PBEsol run on CoRu2Si3Ti3 (space group Amm2) (remark: doubtful: the average over energy may be far from the value at the Fermi level itself, and can even change the other way) finished: electronic density of states near the Fermi level (within about 0.4 eV) = 0.673 states/eV per atom
HISS run on AuFeZn (space group P4/nmm) finished: electronic density of states near the Fermi level (within about 0.4 eV) = 0.298 states/eV per atom, spin polarization around the Fermi energy = -25.66 %, highest spin magnetic moment among all atomic sites = 3.234 Bohr magnetons
HSE06 run on Al4Au8Y (space group C2/m), neutral C interstitial defect, cell size N_atoms = 26 finished: electronic density of states near the Fermi level (within about 0.4 eV) = 0.257 states/eV per atom
vdW-DF3-opt1 run on TiCoPtAl (space group I-4m2), neutral Pt vacancy, 32-atom cell finished: electronic density of states near the Fermi level (within about 0.4 eV) = 0.519 states/eV per atom
HSE06 run on Bi3La8SeTe4 (space group R-3m), Te-site I (site 2 of 2), substituted fraction x = 1/8 finished: electronic density of states near the Fermi level (within about 0.4 eV) = 0.438 states/eV per atom
rev-vdW-DF2 run on Mo4TaW3 (space group Pmmm), Mo-site Re (next to 8 W), substituted fraction x = 1/16 finished: electronic density of states near the Fermi level (within about 0.4 eV) = 0.485 states/eV per atom
r²SCAN run on CuIr5MoW5 (space group Pm) finished: electronic density of states near the Fermi level (within about 0.4 eV) = 0.565 states/eV per atom
r2SCAN+rVV10 run on Ru2CoAl3 (space group P-3m1), Ag substituting for Ru, 1 in 12 finished: electronic density of states near the Fermi level (within about 0.4 eV) = 0.524 states/eV per atom